formula; space group; functional; result
Sr2CaO3; Fddd; DFT (r2SCAN); "mean atoms-in-molecules (AIM) charge on Sr 1.52 e; mean atoms-in-molecules (AIM) charge on Ca 1.54 e; mean atoms-in-molecules (AIM) charge on O -1.53 e"
Sc2HfFe; Cmcm, No. 63; DFT (r2SCAN); "mean atoms-in-molecules (AIM) charge on Sc 1.25 e; mean atoms-in-molecules (AIM) charge on Hf -0.24 e; mean atoms-in-molecules (AIM) charge on Fe -2.27 e"
HfCr2Pt9; P4/mmm; DFT (r2SCAN); "mean atoms-in-molecules (AIM) charge on Hf 2.00 e; mean atoms-in-molecules (AIM) charge on Cr 1.17 e; mean atoms-in-molecules (AIM) charge on Pt -0.48 e"
Sc3Pt4; R-3, No. 148; DFT (r2SCAN); "mean atoms-in-molecules (AIM) charge on Sc 1.70 e; mean atoms-in-molecules (AIM) charge on Pt -1.27 e"
Rb3Y2PaS6; C2/m, No. 12; r2SCAN+rVV10; "mean atoms-in-molecules (AIM) charge on Rb 0.78 e; mean atoms-in-molecules (AIM) charge on Y 1.96 e; mean atoms-in-molecules (AIM) charge on Pa 2.14 e; mean atoms-in-molecules (AIM) charge on S -1.40 e"
Y2ZnTe; R-3m, No. 166; r2SCAN+rVV10; "mean atoms-in-molecules (AIM) charge on Y 1.61 e; mean atoms-in-molecules (AIM) charge on Zn -1.77 e; mean atoms-in-molecules (AIM) charge on Te -1.46 e"
CaMg14CoO16; Pmmm, No. 47; r2SCAN+U; "mean atoms-in-molecules (AIM) charge on Ca 1.47 e; mean atoms-in-molecules (AIM) charge on Mg 1.74 e; mean atoms-in-molecules (AIM) charge on Co 1.32 e; mean atoms-in-molecules (AIM) charge on O -1.70 e"
Mg2GeO4; Imma; DFT (r2SCAN); "mean atoms-in-molecules (AIM) charge on Mg 1.75 e; mean atoms-in-molecules (AIM) charge on Ge 2.49 e; mean atoms-in-molecules (AIM) charge on O -1.50 e"
Ca2Au6Sn; P-3m1, No. 164; DFT (r2SCAN); "mean atoms-in-molecules (AIM) charge on Ca 1.49 e; mean atoms-in-molecules (AIM) charge on Au -0.61 e; mean atoms-in-molecules (AIM) charge on Sn 0.66 e"
C4H8Cl4N3O2P3; Cc, No. 9; r2SCAN+rVV10; "mean atoms-in-molecules (AIM) charge on C 0.21 e; mean atoms-in-molecules (AIM) charge on H 0.04 e; mean atoms-in-molecules (AIM) charge on P 3.48 e; mean atoms-in-molecules (AIM) charge on O -1.37 e; mean atoms-in-molecules (AIM) charge on N -2.14 e; mean atoms-in-molecules (AIM) charge on Cl -0.62 e"
ScFe4Sb12; Im-3; DFT (r2SCAN); "mean atoms-in-molecules (AIM) charge on Sc 1.51 e; mean atoms-in-molecules (AIM) charge on Fe -0.02 e; mean atoms-in-molecules (AIM) charge on Sb -0.12 e"
Ru2Te3Se; Pm, No. 6; r2SCAN+rVV10; "mean atoms-in-molecules (AIM) charge on Ru 0.08 e; mean atoms-in-molecules (AIM) charge on Te 0.06 e; mean atoms-in-molecules (AIM) charge on Se -0.34 e"